[LAK on r²SCAN geometries] InGaZnO4 (amorphous, low density, 5.24 g/cm³), metal with a share of the trapped electrons at an O vacancy (charge 0) (remark: such values missed their lab check, which had only other elements; a learned potential made the glass; some sites include a lasting rearrangement of the glass): mean abs(C_Q) of ¹¹⁵In over 19 sites where the atom is In = 331 MHz, min abs(C_Q) for ¹¹⁵In over 19 sites where that atom is In = 173 MHz, maximum magnitude of the ¹¹⁵In quadrupolar coupling constant C_Q over 19 In sites = 511 MHz, ¹¹⁵In C_Q magnitude std. dev. (1σ, 19 In sites) = 81 MHz, 9-site mean of the magnitude of C_Q = eQV_zz/h for In-115 bound to 3 O = 360 MHz, 9-site mean of the magnitude of C_Q = eQV_zz/h for In-115 bound to 4 O = 283 MHz